We ran LAK on r2SCAN geometries on a Zn atom (bonded to 4 O; to 5 O without the defect; 3.75 Å from the defect) at an O vacancy with one H 4.0 Å away (charge -1; as H on metal; the missing O was bonded to 4 Zn; the metals nearest to the vacant site are In at 1.9 Å, Zn at 2.0 Å, Zn at 2.0 Å, Zn at 2.0 Å and In at 3.2 Å) in amorphous indium-zinc oxide (1:5 In:Zn) (remark: such values missed their lab check; a learned potential made the glass; it may ionize in a larger cell; metals trap two of the electrons, and in HSE06 such forms are almost never as stable as charge +1) and found that its ⁶⁷Zn NQCC (C_Q) is 20.7 MHz.

We ran r2SCAN on a Zn atom (bonded to 5 O; 3.06 Å from the defect) at interstitial H (charge -1; as a hydroxyl; nearest metals Zn at 2.3 Å, Zn at 2.3 Å, Zn at 2.4 Å, Zn at 2.6 Å and Zn at 2.9 Å) in amorphous gallium-zinc oxide (1:5 Ga:Zn) (remark: such values missed their lab check; a learned potential made the glass; it may ionize in a larger cell; metals trap two of the electrons, and in HSE06 such forms are almost never as stable as charge +1; includes a lasting rearrangement of the glass; the sign means little, as η is near 1) and found that its ⁶⁷Zn NQCC (C_Q) is 8.4 MHz and its EFG asymmetry parameter η is 1.

We ran r2SCAN on a Zn atom (bonded to 4 O; 3.36 Å from the defect) at an O vacancy holding one H (charge -1; as H on metal; the missing O was bonded to 2 Ga and 1 Zn; nearest metals Zn at 1.7 Å, Ga at 1.7 Å, Ga at 2.1 Å, Zn at 3.4 Å and Ga at 3.5 Å) in amorphous Ga-Zn oxide (Ga:Zn = 1:1) (remark: such values missed their lab check; a learned potential made the glass; metals trap two of the electrons) and found that its ⁶⁷Zn NQCC (C_Q) is 27.3 MHz and its EFG asymmetry parameter η is 0.17.

We ran r2SCAN on a Zn atom (bonded to 4 O at 1.88 to 1.97 Å) in amorphous Ga-Zn oxide (Ga:Zn = 1:2) (defect-free, quenched sample 6) (remark: such values missed their lab check; a learned potential made the glass) and found that its ⁶⁷Zn NQCC (C_Q) is 15.9 MHz and its EFG asymmetry parameter η is 0.57.

When a Zn atom (bonded to 4 O; 3.75 Å from the defect) at interstitial H (charge +1; as a hydroxyl; nearest metals Zn at 2.3 Å, Zn at 2.5 Å, Zn at 2.5 Å, Zn at 2.6 Å and Ga at 2.8 Å) in non-crystalline In–Ga–Zn oxide with [In]:[Ga]:[Zn] = 2:1:3 is calculated with HSE06 on r2SCAN geometries (remark: such values missed their lab check; a learned potential made the glass), the ⁶⁷Zn NQCC (C_Q) is -19.2 MHz.